First-principles data

Ti₂PtPdGa₂ in P6̄m2, hexagonal, P = 4 GPa | GGA-PBEsol | ΔV/V: -2.306 %
Ba₃FeBi₂O₉ in P3̄m1, trigonal, P = 6 GPa | r²SCAN | ΔV/V: -4.007 %
NbCo₃Al₂ in P4/mmm, tetragonal, P = 20 GPa | r²SCAN | ΔV/V: -7.817 %
NiCo₂SiGe in P6̄m2, hexagonal, P = 12 GPa | r²SCAN | ΔV/V: -5.120 %
Na₂TaBiO₆ in R3, rhombohedral, P = 4 GPa | r²SCAN | ΔV/V: -2.674 %
Hg₇Se₆Te in R3m, rhombohedral, P = 1 GPa | r²SCAN | ΔV/V: -1.955 %
Na3TaSe4 in I-42m, at 1.5 GPa | r²SCAN | ΔV/V: -5.928 %
MgAlGaSnAs4 in I-4, at 4 GPa | HSE | ΔV/V: -5.474 %